Relaxed structures from a DFT study of Si3H8 adsorbed on Si-terminated NbSi2(10-12) precovered with 7.8 CH3 per nm²

They can include metastable forms and reference structures, such as a clean host or a free molecule. Learned potentials proposed many of the starting structures, and made any amorphous part.

A slab (C12H44Nb27Si63), relaxed in rev-vdW-DF2 with the first 45 atoms held:
146
Lattice="14.3393 0 0 -4.658 10.7008 0 0 0 27.5" pbc="T T F"
Si 10.837 1.617 6
Si 6.56 2.243 6.037
Si -0.275 5.184 6
Si 9.787 5.81 6.037
Si 2.952 8.751 6
Si -1.325 9.377 6.037
Si 13.782 0.504 6.487
Si 2.67 4.071 6.487
Si 5.897 7.638 6.487
Nb 8.364 0.541 6.881
Si 4.105 1.081 6.863
Nb 11.592 4.108 6.881
Si 7.332 4.648 6.863
Nb 0.479 7.674 6.881
Si 10.559 8.215 6.863
Nb 0.284 2.986 7.313
Nb 3.511 6.553 7.313
Nb 6.738 10.12 7.313
Nb 1.702 0.082 7.744
Nb 4.929 3.648 7.744
Nb 8.156 7.215 7.744
Si 9.119 3.031 7.763
Si -1.993 6.598 7.763
Si 1.234 10.165 7.763
Si 12.238 1.901 8.138
Si 1.126 5.468 8.138
Si 4.353 9.035 8.138
Si 6.803 2.023 8.588
Si 2.526 2.649 8.626
Si 10.03 5.59 8.588
Si 5.753 6.216 8.626
Si -1.082 9.157 8.588
Si 8.981 9.783 8.626
Si 9.748 0.911 9.076
Si -1.364 4.478 9.076
Si 1.863 8.045 9.076
Nb 4.331 0.947 9.47
Si 0.071 1.487 9.451
Nb 7.558 4.514 9.47
Si 3.298 5.054 9.451
Nb 10.785 8.081 9.47
Si 6.525 8.621 9.451
Nb 10.589 3.393 9.901
Nb -0.523 6.96 9.901
Nb 2.704 10.526 9.901
Nb 12.002 0.479 10.282
Si 5.063 3.444 10.33
Si 8.325 7.007 10.32
Nb 4.131 7.641 10.285
Si -2.797 10.589 10.331
Nb 0.912 4.069 10.403
Si 8.201 2.295 10.683
Si 11.425 5.867 10.673
Si 0.33 9.411 10.712
Si 1.745 6.668 11.098
Si 4.954 10.205 11.127
Si 5.967 6.008 11.22
Si 12.847 3.035 11.278
Si 9.186 9.557 11.282
Si 2.666 2.471 11.45
Si 5.66 1.359 11.793
Si 8.915 4.902 11.787
Si -2.191 8.485 11.788
Nb 0.256 1.268 12.008
Nb 3.57 5.022 11.959
Si -0.769 5.443 12.042
Nb 6.735 8.527 11.973
Si 10.383 1.89 12.128
Si 2.544 8.991 12.118
Nb 3.35 0.167 12.415
Nb 6.58 3.784 12.382
Nb 9.821 7.308 12.429
Nb 7.957 0.8 12.765
Nb 11.172 4.432 12.791
Nb 0.177 7.882 12.839
Si 12.042 0.301 12.915
Si 4.448 7.579 12.851
Si 1.288 5.003 13.231
Si 7.415 6.322 13.179
Si 4.235 2.869 13.319
Si -3.599 9.95 13.449
Si -2.198 6.699 13.529
Si 1.036 10.27 13.534
Si 8.88 3.075 13.606
Si 5.234 9.953 13.754
Si 2.454 7.003 13.977
H -1.493 4.015 14.182
Si 13.52 1.608 14.343
H 9.444 7.706 14.444
H 11.397 2.879 14.459
H 6.355 4.283 14.542
H 3.276 0.476 14.583
C 9.722 8.794 14.64
C 12.431 3.149 14.748
C 6.665 5.367 14.673
H 7.703 0.802 14.848
H 8.74 9.254 14.825
C -2.257 10.515 14.808
H 0.958 3.173 14.892
C 6.708 0.253 15.014
C 0.996 4.271 14.984
H 5.742 5.878 14.985
H -0.3 7.949 14.958
C -1.207 7.266 15.07
C 3.991 2.783 15.227
H 1.76 0.47 15.415
H -1.851 9.712 15.431
H 2.964 2.51 15.499
C 9.176 3.42 15.486
H 0.086 4.617 15.487
H 7.383 5.347 15.504
H 6.13 0.967 15.612
H 4.2 3.782 15.642
H 1.859 4.528 15.609
H -0.836 6.383 15.608
H 10.278 8.709 15.586
C 5.542 9.663 15.629
H 2.339 10.099 15.643
H 4.666 2.068 15.715
H 9.631 4.397 15.717
H -1.862 7.834 15.744
H 12.412 3.453 15.806
H 6.272 8.857 15.801
H 9.832 2.632 15.886
C 2.774 6.962 15.865
H 8.211 3.348 16.011
C 13.639 0.948 16.144
H 3.538 6.219 16.142
H 5.936 10.594 16.068
H 3.136 7.949 16.193
H 4.611 9.415 16.161
H 9.5 10.699 16.302
H 1.849 6.74 16.418
H 12.628 0.862 16.575
H -0.17 1.723 16.726
H 0.312 9.335 16.811
H 2.552 1.256 17.886
H 6.277 1.922 17.98
H -2.996 9.71 18.148
Si 0.2 9.776 18.237
H 7.885 0.135 18.316
Si -1.94 10.662 18.612
Si 6.538 0.646 18.714
H 0.394 8.567 19.099
H 2.525 0.207 20.074
H 6.549 0.941 20.178

A slab (C12H44Nb27Si63), relaxed in rev-vdW-DF2 with the first 45 atoms held:
146
Lattice="14.3393 0 0 -4.658 10.7008 0 0 0 27.5" pbc="T T F"
Si 10.837 1.617 6
Si 6.56 2.243 6.037
Si -0.275 5.184 6
Si 9.787 5.81 6.037
Si 2.952 8.751 6
Si -1.325 9.377 6.037
Si 13.782 0.504 6.487
Si 2.67 4.071 6.487
Si 5.897 7.638 6.487
Nb 8.364 0.541 6.881
Si 4.105 1.081 6.863
Nb 11.592 4.108 6.881
Si 7.332 4.648 6.863
Nb 0.479 7.674 6.881
Si 10.559 8.215 6.863
Nb 0.284 2.986 7.313
Nb 3.511 6.553 7.313
Nb 6.738 10.12 7.313
Nb 1.702 0.082 7.744
Nb 4.929 3.648 7.744
Nb 8.156 7.215 7.744
Si 9.119 3.031 7.763
Si -1.993 6.598 7.763
Si 1.234 10.165 7.763
Si 12.238 1.901 8.138
Si 1.126 5.468 8.138
Si 4.353 9.035 8.138
Si 6.803 2.023 8.588
Si 2.526 2.649 8.626
Si 10.03 5.59 8.588
Si 5.753 6.216 8.626
Si -1.082 9.157 8.588
Si 8.981 9.783 8.626
Si 9.748 0.911 9.076
Si -1.364 4.478 9.076
Si 1.863 8.045 9.076
Nb 4.331 0.947 9.47
Si 0.071 1.487 9.451
Nb 7.558 4.514 9.47
Si 3.298 5.054 9.451
Nb 10.785 8.081 9.47
Si 6.525 8.621 9.451
Nb 10.589 3.393 9.901
Nb -0.523 6.96 9.901
Nb 2.704 10.526 9.901
Nb 12.008 0.482 10.285
Si 5.067 3.425 10.34
Si 8.303 7.011 10.311
Nb 4.137 7.642 10.29
Nb 0.914 4.069 10.41
Si -2.764 10.598 10.357
Si 8.203 2.295 10.691
Si 11.409 5.859 10.667
Si 0.339 9.418 10.729
Si 1.754 6.672 11.088
Si 4.946 10.204 11.135
Si 9.164 9.55 11.242
Si 12.842 3.049 11.285
Si 5.961 6.004 11.28
Si 2.679 2.43 11.442
Si 8.898 4.923 11.729
Si 5.649 1.289 11.822
Si -2.157 8.456 11.762
Nb 0.244 1.293 11.995
Nb 3.562 5.016 11.969
Si -0.802 5.442 12.013
Nb 6.736 8.534 11.959
Si 10.442 1.888 12.125
Si 2.531 9.036 12.179
Nb 6.562 3.724 12.439
Nb 9.806 7.318 12.381
Nb 3.349 0.115 12.573
Nb 7.995 0.873 12.848
Nb 11.156 4.449 12.819
Si 4.435 7.606 12.848
Nb 0.169 7.854 12.807
Si 12.084 0.275 12.908
Si 1.234 4.977 13.213
Si -3.716 9.81 13.181
Si 7.377 6.341 13.284
Si 4.156 2.862 13.367
Si 8.963 3.218 13.482
Si -2.192 6.713 13.528
Si 5.239 9.97 13.757
Si 1.062 10.179 13.774
Si 2.465 6.924 13.962
H 12.561 3.745 14.211
H 6.353 3.807 14.34
Si 13.636 1.516 14.374
H 9.534 7.685 14.44
C 9.831 8.776 14.607
H 7.965 0.889 14.716
Si 6.778 2.214 14.691
H 11.349 2.441 14.763
C 2.96 0.185 14.888
H 5.448 1.549 14.877
C 12.354 2.857 14.868
H 10.54 4.843 14.871
H -0.218 7.857 14.9
H 8.883 9.244 14.904
H 2.237 1 15.042
C 9.621 4.188 15.005
C 0.641 4.451 14.965
C -1.244 7.387 15.046
H 0.68 3.36 15.091
H -0.384 4.787 15.14
C 6.896 6.407 15.149
C 3.685 3.181 15.203
H 5.822 6.64 15.213
H 2.612 3.352 15.298
H 8.86 4.911 15.317
H -2.134 9.991 15.357
H 3.849 0.421 15.487
H 4.215 4.105 15.482
H 10.497 8.709 15.479
H -1.806 8.176 15.561
C 5.58 9.758 15.623
H 1.282 4.906 15.729
H 7.06 5.472 15.695
H 7.45 7.213 15.657
H 2.381 9.356 15.721
C 1.416 9.875 15.652
H 9.876 3.521 15.838
H -1.047 6.568 15.752
C 2.864 6.802 15.834
H 6.399 9.058 15.831
H 3.96 2.393 15.911
H 12.468 3.242 15.895
H 10.514 0.048 16.017
C 13.909 0.794 16.128
H 3.28 5.814 16.075
H 3.617 7.553 16.11
H 0.644 9.247 16.122
H 0.392 0.078 16.22
H 6.148 0.094 16.249
H 4.68 9.429 16.165
H 12.988 0.344 16.534
H 1.972 6.969 16.455
H -0.186 1.658 16.769
Si 7.155 2.722 16.998
H 7.402 4.176 17.265
H 10.186 1.826 17.576
H 5.864 2.394 17.692
H 8.594 0.1 18.186
Si 8.834 1.573 18.167
H 8.859 2.065 19.579

A slab (C12H44Nb27Si63), relaxed in rev-vdW-DF2 with the first 45 atoms held:
146
Lattice="14.3393 0 0 -4.658 10.7008 0 0 0 27.5" pbc="T T F"
Si 10.837 1.617 6
Si 6.56 2.243 6.037
Si -0.275 5.184 6
Si 9.787 5.81 6.037
Si 2.952 8.751 6
Si -1.325 9.377 6.037
Si 13.782 0.504 6.487
Si 2.67 4.071 6.487
Si 5.897 7.638 6.487
Nb 8.364 0.541 6.881
Si 4.105 1.081 6.863
Nb 11.592 4.108 6.881
Si 7.332 4.648 6.863
Nb 0.479 7.674 6.881
Si 10.559 8.215 6.863
Nb 0.284 2.986 7.313
Nb 3.511 6.553 7.313
Nb 6.738 10.12 7.313
Nb 1.702 0.082 7.744
Nb 4.929 3.648 7.744
Nb 8.156 7.215 7.744
Si 9.119 3.031 7.763
Si -1.993 6.598 7.763
Si 1.234 10.165 7.763
Si 12.238 1.901 8.138
Si 1.126 5.468 8.138
Si 4.353 9.035 8.138
Si 6.803 2.023 8.588
Si 2.526 2.649 8.626
Si 10.03 5.59 8.588
Si 5.753 6.216 8.626
Si -1.082 9.157 8.588
Si 8.981 9.783 8.626
Si 9.748 0.911 9.076
Si -1.364 4.478 9.076
Si 1.863 8.045 9.076
Nb 4.331 0.947 9.47
Si 0.071 1.487 9.451
Nb 7.558 4.514 9.47
Si 3.298 5.054 9.451
Nb 10.785 8.081 9.47
Si 6.525 8.621 9.451
Nb 10.589 3.393 9.901
Nb -0.523 6.96 9.901
Nb 2.704 10.526 9.901
Nb 12.009 0.486 10.292
Si 5.057 3.434 10.336
Si 8.321 6.998 10.317
Nb 4.133 7.644 10.284
Si -2.773 10.597 10.345
Nb 0.913 4.066 10.405
Si 8.194 2.294 10.684
Si 11.423 5.864 10.675
Si 0.327 9.418 10.715
Si 1.747 6.672 11.1
Si 4.954 10.21 11.131
Si 5.967 6.011 11.22
Si 9.161 9.542 11.245
Si 12.836 3.054 11.28
Si 2.666 2.462 11.482
Si 5.625 1.362 11.84
Si 8.916 4.896 11.789
Si -2.161 8.467 11.776
Nb 0.233 1.3 11.989
Nb 3.571 5.025 11.955
Si -0.768 5.438 12.043
Nb 6.734 8.533 11.975
Si 10.38 1.895 12.133
Si 2.547 8.995 12.117
Nb 6.58 3.789 12.38
Nb 9.821 7.309 12.413
Nb 3.313 0.153 12.551
Nb 7.954 0.804 12.766
Nb 11.168 4.44 12.804
Si 4.451 7.582 12.848
Nb 0.178 7.88 12.838
Si 12.049 0.322 12.929
Si 1.294 4.988 13.234
Si 7.424 6.335 13.175
Si -3.736 9.832 13.181
Si 4.239 2.9 13.354
Si -2.186 6.706 13.531
Si 1.038 10.255 13.541
Si 8.872 3.073 13.607
Si 5.244 9.972 13.764
Si 2.457 7.002 13.97
H -1.514 4.037 14.238
Si 13.563 1.646 14.338
H 11.405 2.858 14.455
H 9.569 7.729 14.502
H 6.387 4.316 14.555
C 9.845 8.827 14.638
C 6.687 5.4 14.68
C 12.427 3.142 14.771
C 3.018 0.149 14.884
H 7.644 0.841 14.864
H 1.045 3.166 14.924
H -0.267 7.975 14.93
H 8.892 9.288 14.934
C 6.678 0.247 15.028
C 1.018 4.266 14.993
H 5.764 5.91 14.992
H 2.221 0.871 15.122
C -1.196 7.321 15.055
C 4.129 3.026 15.269
H -1.946 9.882 15.306
H 3.91 0.454 15.448
C 9.195 3.456 15.473
H 4.175 4.097 15.514
H 0.087 4.574 15.482
H 7.407 5.392 15.509
H -3.811 8.803 15.5
H 6.056 0.937 15.612
H 1.86 4.577 15.623
H -0.855 6.457 15.643
C 5.564 9.674 15.635
H 3.211 2.606 15.694
H 9.67 4.428 15.683
H -1.831 7.954 15.691
H 2.336 10.111 15.665
H 4.986 2.54 15.76
H 12.381 3.416 15.836
H 6.299 8.87 15.799
H 9.835 2.662 15.885
C 2.778 6.992 15.856
H 8.233 3.417 16.008
C 13.823 0.955 16.105
H 3.563 6.276 16.148
H 5.958 10.606 16.074
H 0.261 0.19 16.193
H 3.112 7.994 16.166
H 4.639 9.421 16.174
H 1.86 6.756 16.415
H 12.887 0.562 16.534
H -0.207 1.812 16.727
H 0.422 9.169 16.901
H 2.59 1.18 17.96
H 6.233 1.88 17.967
H -2.937 9.605 18
H 7.897 0.158 18.349
Si 0.249 9.69 18.291
Si -1.922 10.534 18.586
Si 6.53 0.629 18.731
H 0.462 8.54 19.228
H -2.194 10.659 20.051
H 6.529 0.962 20.187

A slab (C12H44Nb27Si63), relaxed in rev-vdW-DF2 with the first 45 atoms held:
146
Lattice="14.3393 0 0 -4.658 10.7008 0 0 0 27.5" pbc="T T F"
Si 10.837 1.617 6
Si 6.56 2.243 6.037
Si -0.275 5.184 6
Si 9.787 5.81 6.037
Si 2.952 8.751 6
Si -1.325 9.377 6.037
Si 13.782 0.504 6.487
Si 2.67 4.071 6.487
Si 5.897 7.638 6.487
Nb 8.364 0.541 6.881
Si 4.105 1.081 6.863
Nb 11.592 4.108 6.881
Si 7.332 4.648 6.863
Nb 0.479 7.674 6.881
Si 10.559 8.215 6.863
Nb 0.284 2.986 7.313
Nb 3.511 6.553 7.313
Nb 6.738 10.12 7.313
Nb 1.702 0.082 7.744
Nb 4.929 3.648 7.744
Nb 8.156 7.215 7.744
Si 9.119 3.031 7.763
Si -1.993 6.598 7.763
Si 1.234 10.165 7.763
Si 12.238 1.901 8.138
Si 1.126 5.468 8.138
Si 4.353 9.035 8.138
Si 6.803 2.023 8.588
Si 2.526 2.649 8.626
Si 10.03 5.59 8.588
Si 5.753 6.216 8.626
Si -1.082 9.157 8.588
Si 8.981 9.783 8.626
Si 9.748 0.911 9.076
Si -1.364 4.478 9.076
Si 1.863 8.045 9.076
Nb 4.331 0.947 9.47
Si 0.071 1.487 9.451
Nb 7.558 4.514 9.47
Si 3.298 5.054 9.451
Nb 10.785 8.081 9.47
Si 6.525 8.621 9.451
Nb 10.589 3.393 9.901
Nb -0.523 6.96 9.901
Nb 2.704 10.526 9.901
Nb 12.008 0.482 10.285
Si 5.067 3.425 10.341
Si 8.303 7.011 10.311
Nb 4.137 7.642 10.29
Nb 0.914 4.069 10.411
Si -2.764 10.598 10.357
Si 8.203 2.295 10.69
Si 11.408 5.859 10.667
Si 0.339 9.418 10.729
Si 1.754 6.672 11.088
Si 4.946 10.204 11.135
Si 9.164 9.55 11.242
Si 12.842 3.049 11.285
Si 5.961 6.004 11.28
Si 2.679 2.431 11.444
Si 8.898 4.923 11.729
Si 5.648 1.289 11.823
Si -2.157 8.456 11.763
Nb 0.244 1.293 11.996
Nb 3.562 5.015 11.969
Si -0.803 5.442 12.012
Nb 6.736 8.534 11.959
Si 10.442 1.887 12.125
Si 2.531 9.036 12.179
Nb 6.563 3.724 12.439
Nb 9.805 7.318 12.381
Nb 3.349 0.115 12.573
Nb 7.995 0.873 12.848
Nb 11.155 4.449 12.819
Si 4.434 7.606 12.848
Nb 0.169 7.854 12.807
Si 12.085 0.275 12.907
Si 1.233 4.974 13.211
Si -3.716 9.81 13.181
Si 7.377 6.341 13.283
Si 4.156 2.863 13.369
Si 8.963 3.217 13.482
Si -2.192 6.713 13.528
Si 5.239 9.97 13.757
Si 1.062 10.179 13.773
Si 2.466 6.921 13.961
H 12.553 3.74 14.214
H 6.359 3.808 14.34
Si 13.636 1.515 14.374
H 9.533 7.684 14.439
C 9.831 8.775 14.607
H 7.966 0.888 14.716
Si 6.778 2.213 14.691
H 11.346 2.433 14.767
C 2.958 0.184 14.888
H 5.446 1.552 14.88
C 12.35 2.851 14.871
H 10.54 4.844 14.87
H -0.215 7.854 14.9
H 8.884 9.244 14.905
H 2.239 1.003 15.041
C 9.621 4.188 15.004
C 0.637 4.449 14.963
C -1.243 7.386 15.046
H 0.69 3.36 15.097
H -0.394 4.773 15.129
C 6.896 6.408 15.148
C 3.693 3.187 15.207
H 5.821 6.637 15.212
H 2.631 3.413 15.299
H 8.859 4.91 15.316
H -2.142 9.993 15.356
H 3.848 0.414 15.487
H 4.267 4.082 15.496
H 10.497 8.706 15.479
H -1.802 8.176 15.561
C 5.578 9.758 15.623
H 1.265 4.919 15.729
H 7.062 5.474 15.695
H 7.448 7.215 15.655
H 2.378 9.347 15.718
C 1.417 9.873 15.651
H 9.876 3.521 15.838
H -1.046 6.566 15.752
C 2.868 6.795 15.832
H 6.395 9.056 15.832
H 3.926 2.38 15.91
H 12.465 3.236 15.897
H 10.514 0.048 16.017
C 13.911 0.793 16.128
H 3.279 5.804 16.07
H 3.626 7.542 16.108
H 0.642 9.251 16.122
H 0.393 0.077 16.219
H 6.156 0.092 16.248
H 4.677 9.431 16.164
H 12.99 0.344 16.535
H 1.978 6.966 16.456
H -0.183 1.657 16.769
Si 7.157 2.721 16.997
H 7.402 4.176 17.264
H 10.19 1.829 17.575
H 5.867 2.393 17.693
H 8.6 0.102 18.188
Si 8.838 1.575 18.167
H 8.864 2.069 19.578

A slab (C12H44Nb27Si63), relaxed in rev-vdW-DF2 with the first 45 atoms held:
146
Lattice="14.3393 0 0 -4.658 10.7008 0 0 0 27.5" pbc="T T F"
Si 10.837 1.617 6
Si 6.56 2.243 6.037
Si -0.275 5.184 6
Si 9.787 5.81 6.037
Si 2.952 8.751 6
Si -1.325 9.377 6.037
Si 13.782 0.504 6.487
Si 2.67 4.071 6.487
Si 5.897 7.638 6.487
Nb 8.364 0.541 6.881
Si 4.105 1.081 6.863
Nb 11.592 4.108 6.881
Si 7.332 4.648 6.863
Nb 0.479 7.674 6.881
Si 10.559 8.215 6.863
Nb 0.284 2.986 7.313
Nb 3.511 6.553 7.313
Nb 6.738 10.12 7.313
Nb 1.702 0.082 7.744
Nb 4.929 3.648 7.744
Nb 8.156 7.215 7.744
Si 9.119 3.031 7.763
Si -1.993 6.598 7.763
Si 1.234 10.165 7.763
Si 12.238 1.901 8.138
Si 1.126 5.468 8.138
Si 4.353 9.035 8.138
Si 6.803 2.023 8.588
Si 2.526 2.649 8.626
Si 10.03 5.59 8.588
Si 5.753 6.216 8.626
Si -1.082 9.157 8.588
Si 8.981 9.783 8.626
Si 9.748 0.911 9.076
Si -1.364 4.478 9.076
Si 1.863 8.045 9.076
Nb 4.331 0.947 9.47
Si 0.071 1.487 9.451
Nb 7.558 4.514 9.47
Si 3.298 5.054 9.451
Nb 10.785 8.081 9.47
Si 6.525 8.621 9.451
Nb 10.589 3.393 9.901
Nb -0.523 6.96 9.901
Nb 2.704 10.526 9.901
Nb 12.009 0.486 10.292
Si 5.057 3.434 10.336
Si 8.321 6.999 10.317
Nb 4.133 7.644 10.284
Si -2.773 10.597 10.345
Nb 0.913 4.066 10.405
Si 8.194 2.294 10.684
Si 11.423 5.864 10.675
Si 0.327 9.418 10.715
Si 1.747 6.672 11.1
Si 4.954 10.21 11.131
Si 5.967 6.011 11.22
Si 9.162 9.542 11.245
Si 12.836 3.054 11.279
Si 2.666 2.462 11.483
Si 5.625 1.362 11.84
Si 8.916 4.896 11.789
Si -2.161 8.467 11.776
Nb 0.233 1.299 11.989
Nb 3.571 5.025 11.955
Si -0.768 5.438 12.043
Nb 6.735 8.533 11.975
Si 10.38 1.895 12.133
Si 2.547 8.996 12.117
Nb 6.58 3.789 12.38
Nb 9.821 7.309 12.413
Nb 3.314 0.153 12.551
Nb 7.954 0.804 12.766
Nb 11.168 4.439 12.805
Si 4.452 7.583 12.848
Nb 0.178 7.881 12.838
Si 12.05 0.322 12.929
Si 1.294 4.988 13.234
Si 7.424 6.335 13.175
Si -3.735 9.832 13.181
Si 4.239 2.901 13.354
Si -2.186 6.706 13.531
Si 1.038 10.255 13.541
Si 8.872 3.074 13.606
Si 5.246 9.974 13.764
Si 2.457 7.002 13.969
H -1.512 4.036 14.237
Si 13.566 1.646 14.338
H 11.408 2.856 14.453
H 9.569 7.729 14.502
H 6.388 4.316 14.556
C 9.845 8.827 14.639
C 6.686 5.402 14.679
C 12.429 3.141 14.77
C 3.018 0.149 14.884
H 7.643 0.842 14.864
H 1.048 3.167 14.925
H -0.267 7.975 14.929
H 8.893 9.289 14.934
C 6.678 0.247 15.028
C 1.019 4.266 14.994
H 5.762 5.911 14.99
H 2.221 0.872 15.121
C -1.196 7.321 15.054
C 4.131 3.026 15.269
H -1.947 9.883 15.307
H 3.911 0.454 15.447
C 9.201 3.465 15.469
H 4.176 4.097 15.514
H 0.088 4.574 15.483
H 7.405 5.396 15.51
H -3.81 8.803 15.5
H 6.055 0.935 15.613
H 1.861 4.579 15.624
H -0.855 6.457 15.643
C 5.567 9.673 15.635
H 3.213 2.606 15.695
H 9.679 4.438 15.673
H -1.831 7.955 15.69
H 2.338 10.11 15.664
H 4.989 2.541 15.76
H 12.381 3.416 15.835
H 6.303 8.87 15.797
H 9.841 2.673 15.884
C 2.779 6.992 15.856
H 8.24 3.432 16.007
C 13.829 0.957 16.105
H 3.564 6.276 16.147
H 5.96 10.605 16.075
H 0.266 0.192 16.193
H 3.114 7.994 16.165
H 4.642 9.419 16.174
H 1.861 6.757 16.415
H 12.893 0.566 16.536
H -0.2 1.815 16.725
H 0.419 9.166 16.897
H 2.641 1.215 17.957
H 6.302 1.848 17.98
H -2.928 9.658 18.021
H 7.932 0.089 18.337
Si 0.26 9.684 18.29
Si -1.892 10.572 18.592
Si 6.578 0.586 18.732
H 0.451 8.526 19.222
H 2.506 0.013 20.058
H 6.594 0.908 20.191

A slab (C12H44Nb27Si63), relaxed in rev-vdW-DF2 with the first 45 atoms held:
146
Lattice="14.3393 0 0 -4.658 10.7008 0 0 0 30" pbc="T T F"
Si 10.837 1.617 6
Si 6.56 2.243 6.037
Si -0.275 5.184 6
Si 9.787 5.81 6.037
Si 2.952 8.751 6
Si -1.325 9.377 6.037
Si 13.782 0.504 6.487
Si 2.67 4.071 6.487
Si 5.897 7.638 6.487
Nb 8.364 0.541 6.881
Si 4.105 1.081 6.863
Nb 11.592 4.108 6.881
Si 7.332 4.648 6.863
Nb 0.479 7.674 6.881
Si 10.559 8.215 6.863
Nb 0.284 2.986 7.313
Nb 3.511 6.553 7.313
Nb 6.738 10.12 7.313
Nb 1.702 0.082 7.744
Nb 4.929 3.648 7.744
Nb 8.156 7.215 7.744
Si 9.119 3.031 7.763
Si -1.993 6.598 7.763
Si 1.234 10.165 7.763
Si 12.238 1.901 8.138
Si 1.126 5.468 8.138
Si 4.353 9.035 8.138
Si 6.803 2.023 8.588
Si 2.526 2.649 8.626
Si 10.03 5.59 8.588
Si 5.753 6.216 8.626
Si -1.082 9.157 8.588
Si 8.981 9.783 8.626
Si 9.748 0.911 9.076
Si -1.364 4.478 9.076
Si 1.863 8.045 9.076
Nb 4.331 0.947 9.47
Si 0.071 1.487 9.451
Nb 7.558 4.514 9.47
Si 3.298 5.054 9.451
Nb 10.785 8.081 9.47
Si 6.525 8.621 9.451
Nb 10.589 3.393 9.901
Nb -0.523 6.96 9.901
Nb 2.704 10.526 9.901
Nb 12.009 0.486 10.292
Si 5.06 3.435 10.334
Si 8.322 6.999 10.317
Nb 4.133 7.644 10.283
Si -2.773 10.594 10.345
Nb 0.913 4.065 10.404
Si 8.194 2.292 10.687
Si 11.423 5.863 10.677
Si 0.326 9.42 10.714
Si 1.748 6.671 11.098
Si 4.952 10.211 11.133
Si 5.967 6.011 11.218
Si 9.162 9.542 11.246
Si 12.835 3.053 11.284
Si 2.674 2.456 11.459
Si 5.626 1.36 11.842
Si 8.917 4.895 11.789
Si -2.162 8.467 11.774
Nb 0.236 1.3 11.989
Nb 3.57 5.023 11.954
Si -0.771 5.437 12.043
Nb 6.734 8.533 11.973
Si 10.382 1.898 12.134
Si 2.546 8.996 12.12
Nb 6.579 3.79 12.379
Nb 9.821 7.31 12.414
Nb 3.31 0.155 12.55
Nb 7.954 0.802 12.773
Nb 11.169 4.441 12.811
Si 4.452 7.58 12.846
Nb 0.177 7.881 12.832
Si 12.053 0.32 12.927
Si 1.29 4.982 13.232
Si 7.423 6.336 13.172
Si -3.734 9.831 13.182
Si 4.235 2.898 13.35
Si -2.183 6.71 13.536
Si 1.031 10.256 13.545
Si 8.869 3.074 13.604
Si 5.25 9.973 13.765
Si 2.455 6.996 13.96
Si 13.572 1.638 14.339
H -1.515 4.032 14.252
H 11.412 2.84 14.44
H 9.56 7.731 14.501
H 6.384 4.322 14.556
C 9.844 8.826 14.64
C 6.681 5.406 14.678
C 12.429 3.128 14.77
C 3.012 0.143 14.887
H 7.633 0.804 14.889
H 1.045 3.165 14.929
H -0.272 8.031 14.905
H 8.894 9.293 14.937
C 1.013 4.264 14.993
H 5.757 5.917 14.986
C -1.174 7.339 15.044
C 6.658 0.228 15.051
H 2.228 0.883 15.115
C 4.131 3.027 15.264
H -1.978 9.888 15.314
H 3.904 0.429 15.461
C 9.213 3.489 15.459
H 4.169 4.099 15.505
H 0.08 4.571 15.481
H 7.4 5.403 15.509
H -3.81 8.798 15.5
H 6.042 0.922 15.638
H 9.701 4.46 15.648
H 1.852 4.581 15.624
H -0.793 6.481 15.614
C 5.578 9.663 15.634
H 3.217 2.602 15.693
H -1.811 7.946 15.702
H 2.3 10.085 15.688
H 4.993 2.549 15.752
H 12.369 3.39 15.837
C 2.766 6.991 15.849
H 6.307 8.851 15.788
H 9.849 2.697 15.883
H 8.256 3.473 16.002
C 13.836 0.952 16.109
H 5.984 10.587 16.076
H 0.285 0.199 16.205
H 3.532 6.26 16.151
H 3.121 7.986 16.154
H 4.653 9.414 16.175
H 1.839 6.778 16.403
H 12.902 0.548 16.534
H -0.212 1.817 16.729
H 11.213 4.592 17.658
H -0.841 5.381 17.823
H -2.683 6.913 18.196
Si -2.213 5.508 18.406
Si -2.123 4.983 20.689
H -1.521 3.621 20.842
H 0.538 6.633 21.223
H 10.835 4.948 21.264
H -1.467 7.913 21.693
Si -0.827 6.57 21.825
H -0.699 6.239 23.275
